Q: What does PBEsol+D3(BJ) give for a Cl(O) center (next to 1 Bi and 2 Ga) in GaBiO4 (space group Cmmm, No. 65) (substituted fraction x = 1/16) (remark: doubtful: it includes the strain energy of another functional's geometry)?
A: The substitution energy E_sub is 1.22 eV.

Task: estimate the PET-OMat-S (machine-learned potential) result for a Sn(Sb) center (6-fold site) in InSb-IV (space group Cmcm, No. 63) (substituted fraction x = 1/12).
Answer: substitution energy E_sub 0.18 eV

Q: What does r2SCAN give for a Ta(Zr) center in ZrMo2O8 (space group C2/m, No. 12) (substituted fraction x = 1/4) (remark: doubtful: it includes the strain energy of another functional's geometry)?
A: The substitution energy E_sub is 2.20 eV.

Q: What does HSE06+D3(BJ) give for a Te(Se) center in 2H-NbSe2 (space group P63/mmc, No. 194) (substituted fraction x = 1/16) (remark: doubtful: the cells may differ in a second way, such as a distortion that only some of them made, so their differences needn't come from the stated change)?
A: The substitution energy E_sub is 0.49 eV.